Simulation summary

With PET-MAD-S 1.6 (machine-learned potential), we obtain for Ti8CoIr [P2_1/m] (shear strain of +0.75% between the [001] and [100] directions) a strain-induced change in total energy of 0.158 meV atom⁻¹ and a shear stress component of 0.414 GPa.
With PBEsol, we obtain for In5BAs6 [Pm] (under biaxial strain of -1% in the (001) plane) a strain-induced change in total energy of 2.238 meV atom⁻¹ and an avg. in-plane stress (+ = tension) of -1.248 GPa.
Calculations on MgHg3S4 [R3m] (-1% uniaxial strain along [1-100]) with PBEsol yield a strain-induced change in total energy of 0.354 meV atom⁻¹ and a uniaxial stress (tension positive) of -0.443 GPa.
With r²SCAN, we obtain for ordered Hg0.75Zn0.25Se [Amm2] (under biaxial strain of +1% in the (100) plane) a strain-induced change in total energy of 1.359 meV atom⁻¹ and an avg. in-plane stress (+ = tension) of 0.816 GPa.